First-principles data

Task: estimate the r2SCAN+rVV10 result for fluorine at the oxygen position in Zr$_{4}$C$_{3}$O [No. 65] (1/4 substitution).
Answer: ΔE$_{sub}$ 1.31 eV

Task: estimate the r²SCAN result for Mg$_{2}$La$_{3}$Ag [No. 12].
Answer: density of states N(E) averaged over approximately E$_{F}$ ± 0.4 eV 0.973 states/eV per atom

Task: estimate the N12 result for the (101) SrMgZn surface [No. 129] (7.9 Å thick layer).
Answer: vacuum work function 3.09 eV

Task: estimate the HSE result for the (001) surface of GdLuO3 [Pnma] (11.2 Å film).
Answer: computed electronic band gap 4.02 eV

Q: What does optB88-vdW give for UCuP$_{2}$ [No. 139]?
A: The density of states N(E) averaged over approximately E$_{F}$ ± 0.4 eV is 1.331 states/eV per atom, the spin polarisation in the vicinity of the Fermi level is 68.14 % and the maximum site-projected spin moment is 1.867 μB.

Q: What does HSE give for Zn$_{4}$AuP$_{7}$ [No. 1] (pair in the far arrangement) (remark: doubtful: it includes the strain energy of another functional's geometry)?
A: The pair interaction energy E$_{int}$ (negative values indicate attraction) is -0.001 eV.

Task: estimate the r2SCAN+rVV10 result for nickel at the boron position in BaBOF$_{3}$ [No. 14] (1/8 substitution).
Answer: net spin magnetic moment per cell 3 μB and maximum site-projected spin moment 1.958 μB

Task: estimate the HSE result for Zr$_{4}$GeC$_{2}$S [No. 187] (remark: doubtful: it includes the strain energy of another functional's geometry).
Answer: enthalpy of formation -1.24 eV/atom

Q: What does r²SCAN give for PdAuAl$_{4}$ [No. 123]?
A: The average volume per atom is 17.6 Å3/atom.

Task: estimate the GGA-PBEsol result for a (100) film of CuBiO3 (about 10 Å thick (on the ordered crystal's own axes), with P for the outermost Bi).
Answer: computed electronic band gap 0.00 eV

Q: What does OFR2 give for BaAuSn [Imm2] (remark: doubtful: it includes the strain energy of another functional's geometry)?
A: The enthalpy of formation is -0.77 eV/atom.

Task: estimate the GGA-PBEsol result for the (001) Zr$_{8}$Au surface [No. 139] (4.2 Å thick layer).
Answer: computed electronic band gap 0.00 eV